DFT results

Formula  Symmetry  Case  Method  Remark  Result
monoclinic ZrO2  P21/c  As on O's site, on the O site with 3 Zr neighbours at a mean 2.09 Å, net spin 0 μB at charge +1 and 1 μB at charge 0, in a metastable form at charge +1  r2SCAN  it has rearranged away from the named sites; one charge is never the lowest (negative U)  ΔQ (+1/0) 4.95 amu^½ Å; max. atomic displacement, +1/0 0.49 Å
Ir(111)-(2×2)-O (θ = 1/4, fcc sites)  -  C atom (bonded to H and C, and to 2 Ir of the surface) of intact adsorbed C2H2, coverage 0.98 × 10¹⁴ cm⁻²  PBEsol ΔSCF on r2SCAN+rVV10 geometries  a bond of the surface opens  C 1s BE (vs. E_F, one-point calibration to experiment) 283.59 eV